Computed values

bare (111) face of Cu2O, surface Cu atom (bonded to O, and to O of the adsorbate; 0.6 Å below the adsorbate-free surface's top heavy atom) beside intact adsorbed HCOOH, surface coverage 0.81 nm⁻² by PBEsol ΔSCF on r2SCAN+rVV10 geometries (remark: its lab check passed, but had no case like this; another termination may be more stable; the surface is metastable, as it has a lower form; partly dissociated, with a bond stretched by over 18%; includes a rearrangement of the slab; less sure for a transition metal in a compound) => binding energy offset of the copper 2p3/2 photoemission peak from the substrate's own peak 0.22 eV